At the HSE06 on r²SCAN+rVV10 geometries level, vacancy-compensated Tb-doped Pca2₁ Hf₀.₅Zr₀.₅O₂, Tb on 12.5% of cation sites and vacancies on 3.12% of O sites (fully relaxed, one Hf₁₄Zr₁₄Tb₄O₆₂ SQS, uniform shift-across (SA) switching path through Pbcm, O passing through the cation planes) (remark: not checked against measurements) shows a polarization switching barrier of 190.1 meV per formula unit. At the r²SCAN+rVV10 level, polar orthorhombic (Pca21) HfO₂ with Sn on 6.25% of the cation sites ((001) film, -2% biaxial strain, one Hf₃₀Sn₂O₆₄ SQS, lowest-barrier unconstrained switching path found, 32 f.u.) (remark: not checked against measurements; the path passes a structure below both polar states) shows a polarization switching barrier of 33.7 meV per formula unit. At the HSE06 on r²SCAN+rVV10 geometries level, vacancy-compensated Sc-doped Pca2₁ Hf₀.₅Zr₀.₅O₂, Sc on 12.5% of cation sites and vacancies on 3.12% of O sites ((111) film with εxx = εyy = 0% in the film plane, one Hf₁₄Zr₁₄Sc₄O₆₂ SQS supercell, homogeneous reversal via space group Pbcm, O atoms traversing the cation planes) (remark: not checked against measurements) shows a polarization switching barrier of 200.9 meV per formula unit. At the PBEsol level, polar orthorhombic (Pca21) ZrO₂ with Ga on 3.12% of the cation sites and V on 3.12% of the cation sites (fully relaxed, one Zr₃₀GaVO₆₄ SQS, uniform shift-across (SA) switching path through Pbcm, O passing through the cation planes) (remark: not checked against measurements) shows a polarization switching barrier of 127.8 meV per formula unit, a reaction energy of polarization switching, E_final − E_initial, without dopant rearrangement of -0.4 meV per formula unit and a spontaneous polarisation along c, taken as half the switched charge of 73.3 μC/cm2. At the r²SCAN+rVV10 level, o-Hf₀.₅Zr₀.₅O₂ (Pca2₁, polar) with 1.56% of O sites vacant and uncompensated ((111) film with εxx = εyy = -2% in the film plane, one Hf₁₆Zr₁₆O₆₃ SQS supercell, all polar units switched together via the tetragonal phase) (remark: not checked against measurements) shows a polarization switching barrier of 54.2 meV per formula unit, a reaction energy of polarization switching, E_final − E_initial, without dopant rearrangement of 2.4 meV per formula unit, a spontaneous polarisation along c, taken as half the switched charge of 59.0 μC/cm2 and a spontaneous polarization in the film thickness direction of 35.3 μC/cm2. At the HSE06 on r²SCAN+rVV10 geometries level, wurtzite AlN with Li on 12.5% of the cation sites and Ta on 12.5% of the cation sites (stress-free, one quasi-random Al36Li6Ta6N48 cell, uniform polarization reversal through the layered hexagonal structure) (remark: not checked against measurements) shows a polarization switching barrier of 74.0 meV per formula unit. At the LDA level, vacancy-compensated Gd-doped Pca2₁ HfO₂, Gd on 6.25% of cation sites and vacancies on 1.56% of O sites ((001) film with εxx = εyy = -3% in the film plane, one Hf₃₀Gd₂O₆₃ SQS supercell, all polar units switched together via the tetragonal phase) (remark: not checked against measurements) shows a polarization switching barrier of 59.9 meV per formula unit, a reaction energy of polarization switching, E_final − E_initial, without dopant rearrangement of 27.0 meV per formula unit and a spontaneous polarisation along c, taken as half the switched charge of 58.4 μC/cm2. At the PBEsol level, the polar o-phase of ZrO₂ (Pca2₁) ((101) film under -1% biaxial strain, lowest of the unconstrained polarization-reversal paths found, 32 f.u. reversed) (remark: not checked against measurements; its saddle is one of uniform reversal) shows a polarization switching barrier of 44.7 meV per formula unit.